Computed values

spin-polarised G₀W₀@HSE06 run on FeMoO4 [C2/m], start: HSE06 finished: margin from the conduction edge up to the lowest empty d level by G0W0 from HSE06 = 0.00 eV
spin-polarised G₀W₀@HSE06 run on MgNi2O4 [I4_1/amd] finished: margin from the conduction edge up to the lowest empty d level by G0W0 from HSE06 = 0.00 eV
spin-polarised G₀W₀@HSE06 run on ZnFeO2 [Fdd2], start: HSE06 finished: margin from the conduction edge up to the lowest empty d level by G0W0 from HSE06 = 2.97 eV
spin-polarised G₀W₀@HSE06 run on Fe3Ta2Mo2O12 [P1], start: HSE06 finished: margin from the conduction edge up to the lowest empty d level by G0W0 from HSE06 = 0.00 eV
spin-polarised G₀W₀@HSE06 run on FeMo3O6 [R3], start: HSE06 finished: margin from the conduction edge up to the lowest empty d level by G0W0 from HSE06 = 0.00 eV
spin-polarised G₀W₀@HSE06 run on MgSn2VO6 [R-3] finished: margin from the conduction edge up to the lowest empty d level by G0W0 from HSE06 = 4.06 eV
spin-polarised G₀W₀@HSE06 run on Cu2MnSiO4 [I-42m], start: HSE06 finished: margin from the conduction edge up to the lowest empty d level by G0W0 from HSE06 = 3.18 eV
spin-polarised G₀W₀@HSE06 run on CuAs2O6 [C2/m], start: HSE06 finished: margin from the conduction edge up to the lowest empty d level by G0W0 from HSE06 = 0.00 eV
spin-polarised G₀W₀@HSE06 run on HgNi2O3 [R-3m], start: HSE06 finished: margin from the conduction edge up to the lowest empty d level by G0W0 from HSE06 = 3.37 eV
spin-polarised G₀W₀@HSE06 run on Li4NbO5 [P-1], start: HSE06 finished: margin from the conduction edge up to the lowest empty d level by G0W0 from HSE06 = 3.76 eV
spin-polarised G₀W₀@HSE06 run on Co5O4(AsO4) [F-43m], start: HSE06 finished: margin from the conduction edge up to the lowest empty d level by G0W0 from HSE06 = 0.16 eV
spin-polarised G₀W₀@HSE06 run on CuMn(CO3)2 [P2_1/c] finished: margin from the conduction edge up to the lowest empty d level by G0W0 from HSE06 = 0.00 eV